crystal, system, method, remark, site-to-site variation (standard deviation) of ΔHf for the defect with charge -1 [eV]
F_O defect in amorphous InGaZnO₄ with a low mass density of 4.75 g cm⁻³, "at EF = E_CBM, against ½F₂ and ½O₂", HISS, "a learned potential made the glass; not checked against measurements; some of its traps are shallow in r2SCAN, and may ionise in a larger cell", 0.54